{"compound": "PbMgS2", "space_group": "P3m1, no. 156", "method": "PBEsol", "directional harmonic mean hole mass ⟨1/m_h*⟩⁻¹ [m₀]": 0.305}
{"compound": "cubic double perovskite MgSr2TeO6", "space_group": "Fm-3m, no. 225", "method": "r²SCAN", "remark": "doubtful", "directional harmonic mean hole mass ⟨1/m_h*⟩⁻¹ [m₀]": 1.131}